Simulation summary

formula	system	theory	remark	Et − Ev (+2/+1), 4H-SiC [eV]	Et − Ev (+1/0), 4H-SiC [eV]
vacant O site near the boundary between a nitrided SiO2 film and the polar faces of the 4H polytype of SiC	1.5 Å into the amorphous SiO2 film, measured from interface 2 (C-polar (000-1) surface of 4H-SiC in contact with nitrided SiO2), site with 2-fold coordination to Si	HISS	one site in one model; a metastable level in HSE06; the same calculation in HSE06 missed its lab check	1.05	0.71